formula, symmetry, experiment, functional, result
orthorhombic BaCuInSe3, "Cmcm, #63", -, r²SCAN, hole effective mass in the heaviest direction 4.55 m0; vertical energy spacing from the valence band edge to the next band below 0.11 eV; minimum CB to CB+1 separation ΔE_min around the CBM 1.26 eV; smallest separation ΔE_min to the next band for near-edge hole states 0.00 eV; energy separation between the CBM and the opposite-spin conduction band edge 0.00 eV; abs(E_v↑ − E_v↓) 0.00 eV
tetragonal NaAu4Zn2, "I4/mmm, #139", -, r²SCAN, ΔH_f -0.3 eV per atom
Ba2IrAl, R3m, -, r²SCAN, volume per atom 37 Å3/atom
orthorhombic RaSrPbF6, "Imm2, #44", -, HSE, ΔH_f -3.4 eV per atom
CsLu(CO3)2, R-3m, -, HSE, ΔH_f -2.2 eV per atom
TlCdCl3, Pnma, -, HSE, theoretical lowest direct bandgap 4.30 eV; theoretical band gap including spin-orbit coupling 3.75 eV
orthorhombic PrReOsB2, "Fdd2, #43", -, r²SCAN, ΔH_f -0.3 eV per atom
hexagonal SrO (strontia), "P-6m2, #187", SrO (Fm-3m): band gap 6.0 eV, r²SCAN, theoretical energy band gap 3.4 eV